First-principles data

crystal, symmetry, functional, remark, result, observed
Cs4ZnGa2SnTe8, #9, r²SCAN, -, lattice thermal conductivity along a at 300 K by the Boltzmann equation in r2SCAN 0.31 W/(m K); lattice thermal conductivity along b at 300 K by the Boltzmann equation in r2SCAN 0.31 W/(m K); lattice thermal conductivity along c at 300 K by the Boltzmann equation in r2SCAN 0.17 W/(m K); free path beyond which half of the heat is carried at 300 K by the Boltzmann equation in r2SCAN 13.3 nm; mean lattice thermal conductivity with one isotope of each element at 300 K by the Boltzmann equation in r2SCAN 0.26 W/(m K); share of the heat-carrying phonons' scattering that is by four-phonon collisions at 300 K by the Boltzmann equation in r2SCAN 20.6 %, -
TmHO, #215, r²SCAN, -, lattice thermal conductivity along a at 300 K by the Boltzmann equation in r2SCAN 13.50 W/(m K); lattice thermal conductivity along b at 300 K by the Boltzmann equation in r2SCAN 13.50 W/(m K); lattice thermal conductivity along c at 300 K by the Boltzmann equation in r2SCAN 13.50 W/(m K); free path beyond which half of the heat is carried at 300 K by the Boltzmann equation in r2SCAN 66.0 nm; mean lattice thermal conductivity with one isotope of each element at 300 K by the Boltzmann equation in r2SCAN 13.52 W/(m K); share of the heat-carrying phonons' scattering that is by four-phonon collisions at 300 K by the Boltzmann equation in r2SCAN 4.3 %, -
dehydroxylated pyrophyllite (Al2Si4O11), -, r²SCAN+D4, -, lattice thermal conductivity along a at 300 K by the Boltzmann equation in r2SCAN 10.68 W/(m K); lattice thermal conductivity along b at 300 K by the Boltzmann equation in r2SCAN 10.71 W/(m K); lattice thermal conductivity along c at 300 K by the Boltzmann equation in r2SCAN 1.76 W/(m K); share of the heat-carrying phonons' scattering that is by four-phonon collisions at 300 K by the Boltzmann equation in r2SCAN 22.6 %; free path beyond which half of the heat is carried at 300 K by the Boltzmann equation in r2SCAN 9.4 nm; mean lattice thermal conductivity with one isotope of each element at 300 K by the Boltzmann equation in r2SCAN 8.04 W/(m K), -
Al2(CN2)3, #167, r²SCAN, -, lattice thermal conductivity along a at 300 K by the Boltzmann equation in r2SCAN 12.83 W/(m K); lattice thermal conductivity along b at 300 K by the Boltzmann equation in r2SCAN 12.83 W/(m K); lattice thermal conductivity along c at 300 K by the Boltzmann equation in r2SCAN 19.02 W/(m K); free path beyond which half of the heat is carried at 300 K by the Boltzmann equation in r2SCAN 30.7 nm; mean lattice thermal conductivity with one isotope of each element at 300 K by the Boltzmann equation in r2SCAN 14.90 W/(m K); share of the heat-carrying phonons' scattering that is by four-phonon collisions at 300 K by the Boltzmann equation in r2SCAN 14.2 %, -
ScGaO3, #185, r²SCAN, -, lattice thermal conductivity along a at 300 K by the Boltzmann equation in r2SCAN 12.85 W/(m K); lattice thermal conductivity along b at 300 K by the Boltzmann equation in r2SCAN 12.85 W/(m K); lattice thermal conductivity along c at 300 K by the Boltzmann equation in r2SCAN 13.40 W/(m K); free path beyond which half of the heat is carried at 300 K by the Boltzmann equation in r2SCAN 58.4 nm; mean lattice thermal conductivity with one isotope of each element at 300 K by the Boltzmann equation in r2SCAN 13.28 W/(m K); share of the heat-carrying phonons' scattering that is by four-phonon collisions at 300 K by the Boltzmann equation in r2SCAN 3.0 %, -
K2InGaSn4, P21, r²SCAN+rVV10, -, lattice thermal conductivity along a at 300 K by the Boltzmann equation in r2SCAN 1.37 W/(m K); lattice thermal conductivity along b at 300 K by the Boltzmann equation in r2SCAN 1.39 W/(m K); lattice thermal conductivity along c at 300 K by the Boltzmann equation in r2SCAN 1.46 W/(m K); free path beyond which half of the heat is carried at 300 K by the Boltzmann equation in r2SCAN 67.5 nm; mean lattice thermal conductivity with one isotope of each element at 300 K by the Boltzmann equation in r2SCAN 1.41 W/(m K); share of the heat-carrying phonons' scattering that is by four-phonon collisions at 300 K by the Boltzmann equation in r2SCAN 7.2 %, -
GaAl4Sb5, #44, r²SCAN+rVV10, -, lattice thermal conductivity along a at 300 K by the Boltzmann equation in r2SCAN 41.49 W/(m K); lattice thermal conductivity along b at 300 K by the Boltzmann equation in r2SCAN 32.52 W/(m K); lattice thermal conductivity along c at 300 K by the Boltzmann equation in r2SCAN 36.70 W/(m K); free path beyond which half of the heat is carried at 300 K by the Boltzmann equation in r2SCAN 735.6 nm; mean lattice thermal conductivity with one isotope of each element at 300 K by the Boltzmann equation in r2SCAN 37.61 W/(m K); share of the heat-carrying phonons' scattering that is by four-phonon collisions at 300 K by the Boltzmann equation in r2SCAN 16.6 %, -
LuBiO3, #161, r²SCAN, -, lattice thermal conductivity along a at 300 K by the Boltzmann equation in r2SCAN 3.46 W/(m K); lattice thermal conductivity along b at 300 K by the Boltzmann equation in r2SCAN 3.46 W/(m K); lattice thermal conductivity along c at 300 K by the Boltzmann equation in r2SCAN 3.50 W/(m K); free path beyond which half of the heat is carried at 300 K by the Boltzmann equation in r2SCAN 34.6 nm; mean lattice thermal conductivity with one isotope of each element at 300 K by the Boltzmann equation in r2SCAN 3.47 W/(m K); share of the heat-carrying phonons' scattering that is by four-phonon collisions at 300 K by the Boltzmann equation in r2SCAN 13.0 %, -
RbSn3Sb3, #156, r²SCAN+rVV10, "without scattering by electrons; metallic, and in good metals electrons carry most of the heat; the lattice part leaves out scattering by electrons, so may be too high", lattice thermal conductivity along a at 300 K by the Boltzmann equation in r2SCAN 1.29 W/(m K); lattice thermal conductivity along b at 300 K by the Boltzmann equation in r2SCAN 1.29 W/(m K); lattice thermal conductivity along c at 300 K by the Boltzmann equation in r2SCAN 0.62 W/(m K); mean lattice thermal conductivity with one isotope of each element at 300 K by the Boltzmann equation in r2SCAN 1.08 W/(m K); lattice thermal conductivity in its best direction at 300 K by the Boltzmann equation in r2SCAN 1.29 W/(m K), -
VTe4, #124, r²SCAN+rVV10, without scattering by spins, lattice thermal conductivity along a at 300 K by the Boltzmann equation in r2SCAN 3.63 W/(m K); lattice thermal conductivity along b at 300 K by the Boltzmann equation in r2SCAN 3.63 W/(m K); lattice thermal conductivity along c at 300 K by the Boltzmann equation in r2SCAN 7.49 W/(m K); mean lattice thermal conductivity with one isotope of each element at 300 K by the Boltzmann equation in r2SCAN 5.03 W/(m K); lattice thermal conductivity in its best direction at 300 K by the Boltzmann equation in r2SCAN 7.49 W/(m K), -
Cs4ZnBeSn2Te8, #9, r²SCAN+rVV10, -, lattice thermal conductivity along a at 300 K by the Boltzmann equation in r2SCAN 0.35 W/(m K); lattice thermal conductivity along b at 300 K by the Boltzmann equation in r2SCAN 0.34 W/(m K); lattice thermal conductivity along c at 300 K by the Boltzmann equation in r2SCAN 0.20 W/(m K); free path beyond which half of the heat is carried at 300 K by the Boltzmann equation in r2SCAN 14.2 nm; mean lattice thermal conductivity with one isotope of each element at 300 K by the Boltzmann equation in r2SCAN 0.29 W/(m K); share of the heat-carrying phonons' scattering that is by four-phonon collisions at 300 K by the Boltzmann equation in r2SCAN 20.1 %, -
Pd3SnO8, P2, r²SCAN, -, lattice thermal conductivity along a at 300 K by the Boltzmann equation in r2SCAN 24.26 W/(m K); lattice thermal conductivity along b at 300 K by the Boltzmann equation in r2SCAN 26.13 W/(m K); lattice thermal conductivity along c at 300 K by the Boltzmann equation in r2SCAN 29.36 W/(m K); free path beyond which half of the heat is carried at 300 K by the Boltzmann equation in r2SCAN 149.9 nm; mean lattice thermal conductivity with one isotope of each element at 300 K by the Boltzmann equation in r2SCAN 27.29 W/(m K); share of the heat-carrying phonons' scattering that is by four-phonon collisions at 300 K by the Boltzmann equation in r2SCAN 2.8 %, -
Cs2TlCuVTe4, #33, r²SCAN, without scattering by spins, lattice thermal conductivity along a at 300 K by the Boltzmann equation in r2SCAN 0.20 W/(m K); lattice thermal conductivity along b at 300 K by the Boltzmann equation in r2SCAN 0.20 W/(m K); lattice thermal conductivity along c at 300 K by the Boltzmann equation in r2SCAN 0.37 W/(m K); mean lattice thermal conductivity with one isotope of each element at 300 K by the Boltzmann equation in r2SCAN 0.26 W/(m K); lattice thermal conductivity in its best direction at 300 K by the Boltzmann equation in r2SCAN 0.37 W/(m K), -
Cd8SbAsP2I4, P-4, r²SCAN+rVV10, -, lattice thermal conductivity along a at 300 K by the Boltzmann equation in r2SCAN 0.61 W/(m K); lattice thermal conductivity along b at 300 K by the Boltzmann equation in r2SCAN 0.61 W/(m K); lattice thermal conductivity along c at 300 K by the Boltzmann equation in r2SCAN 0.60 W/(m K); free path beyond which half of the heat is carried at 300 K by the Boltzmann equation in r2SCAN 21.0 nm; mean lattice thermal conductivity with one isotope of each element at 300 K by the Boltzmann equation in r2SCAN 0.61 W/(m K); share of the heat-carrying phonons' scattering that is by four-phonon collisions at 300 K by the Boltzmann equation in r2SCAN 32.0 %, -
Mg3TeSe2, #9, r²SCAN+rVV10, -, lattice thermal conductivity along a at 300 K by the Boltzmann equation in r2SCAN 10.03 W/(m K); lattice thermal conductivity along b at 300 K by the Boltzmann equation in r2SCAN 8.70 W/(m K); lattice thermal conductivity along c at 300 K by the Boltzmann equation in r2SCAN 10.27 W/(m K); free path beyond which half of the heat is carried at 300 K by the Boltzmann equation in r2SCAN 112.9 nm; mean lattice thermal conductivity with one isotope of each element at 300 K by the Boltzmann equation in r2SCAN 10.11 W/(m K); share of the heat-carrying phonons' scattering that is by four-phonon collisions at 300 K by the Boltzmann equation in r2SCAN 14.0 %, -
aluminium fluoride, #63, r²SCAN, -, lattice thermal conductivity along a at 300 K by the Boltzmann equation in r2SCAN 10.07 W/(m K); lattice thermal conductivity along b at 300 K by the Boltzmann equation in r2SCAN 8.71 W/(m K); lattice thermal conductivity along c at 300 K by the Boltzmann equation in r2SCAN 13.40 W/(m K); free path beyond which half of the heat is carried at 300 K by the Boltzmann equation in r2SCAN 9.3 nm; mean lattice thermal conductivity with one isotope of each element at 300 K by the Boltzmann equation in r2SCAN 10.73 W/(m K); share of the heat-carrying phonons' scattering that is by four-phonon collisions at 300 K by the Boltzmann equation in r2SCAN 9.0 %, "AlF3 (phase not stated): thermal conductivity 0.31 W/(m K) (cross-plane, 0.194-0.544 um film on sapphire)"
K4PbGe3, P-4b2, r²SCAN, -, lattice thermal conductivity along a at 300 K by the Boltzmann equation in r2SCAN 0.27 W/(m K); lattice thermal conductivity along b at 300 K by the Boltzmann equation in r2SCAN 0.27 W/(m K); lattice thermal conductivity along c at 300 K by the Boltzmann equation in r2SCAN 0.22 W/(m K); free path beyond which half of the heat is carried at 300 K by the Boltzmann equation in r2SCAN 11.4 nm; mean lattice thermal conductivity with one isotope of each element at 300 K by the Boltzmann equation in r2SCAN 0.25 W/(m K); share of the heat-carrying phonons' scattering that is by four-phonon collisions at 300 K by the Boltzmann equation in r2SCAN 10.9 %, -
MgGa2SnAs4, I-42m, r²SCAN+rVV10, -, lattice thermal conductivity along a at 300 K by the Boltzmann equation in r2SCAN 16.33 W/(m K); lattice thermal conductivity along b at 300 K by the Boltzmann equation in r2SCAN 16.33 W/(m K); lattice thermal conductivity along c at 300 K by the Boltzmann equation in r2SCAN 15.33 W/(m K); free path beyond which half of the heat is carried at 300 K by the Boltzmann equation in r2SCAN 236.2 nm; mean lattice thermal conductivity with one isotope of each element at 300 K by the Boltzmann equation in r2SCAN 16.32 W/(m K); share of the heat-carrying phonons' scattering that is by four-phonon collisions at 300 K by the Boltzmann equation in r2SCAN 10.3 %, -
Ga2SbAs, #122, r²SCAN+rVV10, -, lattice thermal conductivity along a at 300 K by the Boltzmann equation in r2SCAN 22.67 W/(m K); lattice thermal conductivity along b at 300 K by the Boltzmann equation in r2SCAN 22.67 W/(m K); lattice thermal conductivity along c at 300 K by the Boltzmann equation in r2SCAN 19.90 W/(m K); free path beyond which half of the heat is carried at 300 K by the Boltzmann equation in r2SCAN 184.2 nm; mean lattice thermal conductivity with one isotope of each element at 300 K by the Boltzmann equation in r2SCAN 22.12 W/(m K); share of the heat-carrying phonons' scattering that is by four-phonon collisions at 300 K by the Boltzmann equation in r2SCAN 10.0 %, -
YZr2Co2NiSb3, Imm2, r²SCAN, -, lattice thermal conductivity along a at 300 K by the Boltzmann equation in r2SCAN 12.41 W/(m K); lattice thermal conductivity along b at 300 K by the Boltzmann equation in r2SCAN 9.86 W/(m K); lattice thermal conductivity along c at 300 K by the Boltzmann equation in r2SCAN 12.34 W/(m K); free path beyond which half of the heat is carried at 300 K by the Boltzmann equation in r2SCAN 29.3 nm; mean lattice thermal conductivity with one isotope of each element at 300 K by the Boltzmann equation in r2SCAN 11.81 W/(m K); share of the heat-carrying phonons' scattering that is by four-phonon collisions at 300 K by the Boltzmann equation in r2SCAN 4.9 %, -
ZnO, P63mc, r²SCAN, -, lattice thermal conductivity along a at 300 K by the Boltzmann equation in r2SCAN 37.16 W/(m K); lattice thermal conductivity along b at 300 K by the Boltzmann equation in r2SCAN 37.16 W/(m K); lattice thermal conductivity along c at 300 K by the Boltzmann equation in r2SCAN 36.95 W/(m K); free path beyond which half of the heat is carried at 300 K by the Boltzmann equation in r2SCAN 97.4 nm; mean lattice thermal conductivity with one isotope of each element at 300 K by the Boltzmann equation in r2SCAN 40.94 W/(m K); share of the heat-carrying phonons' scattering that is by four-phonon collisions at 300 K by the Boltzmann equation in r2SCAN 13.2 %, "ZnO (wurtzite, P63mc): thermal conductivity 60 W/(m K) (in the basal plane), thermal conductivity 69 W/(m K) (along c)"
Rb10Cu2Cd3Sn3Sb2, Cmcm, r²SCAN, -, lattice thermal conductivity along a at 300 K by the Boltzmann equation in r2SCAN 0.47 W/(m K); lattice thermal conductivity along b at 300 K by the Boltzmann equation in r2SCAN 0.36 W/(m K); lattice thermal conductivity along c at 300 K by the Boltzmann equation in r2SCAN 0.48 W/(m K); free path beyond which half of the heat is carried at 300 K by the Boltzmann equation in r2SCAN 13.7 nm; mean lattice thermal conductivity with one isotope of each element at 300 K by the Boltzmann equation in r2SCAN 0.44 W/(m K); share of the heat-carrying phonons' scattering that is by four-phonon collisions at 300 K by the Boltzmann equation in r2SCAN 16.0 %, -
ScAsTe, #62, r²SCAN, -, lattice thermal conductivity along a at 300 K by the Boltzmann equation in r2SCAN 4.34 W/(m K); lattice thermal conductivity along b at 300 K by the Boltzmann equation in r2SCAN 5.76 W/(m K); lattice thermal conductivity along c at 300 K by the Boltzmann equation in r2SCAN 3.39 W/(m K); free path beyond which half of the heat is carried at 300 K by the Boltzmann equation in r2SCAN 27.4 nm; mean lattice thermal conductivity with one isotope of each element at 300 K by the Boltzmann equation in r2SCAN 4.55 W/(m K); share of the heat-carrying phonons' scattering that is by four-phonon collisions at 300 K by the Boltzmann equation in r2SCAN 4.1 %, -
orthorhombic MgGeN2, Pna21, r²SCAN+rVV10, -, lattice thermal conductivity along a at 300 K by the Boltzmann equation in r2SCAN 63.25 W/(m K); lattice thermal conductivity along b at 300 K by the Boltzmann equation in r2SCAN 67.11 W/(m K); lattice thermal conductivity along c at 300 K by the Boltzmann equation in r2SCAN 68.74 W/(m K); free path beyond which half of the heat is carried at 300 K by the Boltzmann equation in r2SCAN 283.5 nm; mean lattice thermal conductivity with one isotope of each element at 300 K by the Boltzmann equation in r2SCAN 73.43 W/(m K); share of the heat-carrying phonons' scattering that is by four-phonon collisions at 300 K by the Boltzmann equation in r2SCAN 1.9 %, -